First-principles data

the reaction Si3H8* → SiH3SiH2SiH2* + H* on Si-terminated IrSi(011) (axes b < a < c) precovered with 4.4 PF3 per nm², 1.57 nm² cell / optB88-vdW//rev-vdW-DF2 (remark: the same calculation in rev-vdW-DF2 missed its lab check on clean surfaces' barriers; it binds differently on the clean surface; the clean surface's value is doubtful) / E<sub>TS</sub>(covered) − E<sub>TS</sub>(clean), both relative to the gas phase: 1.12 eV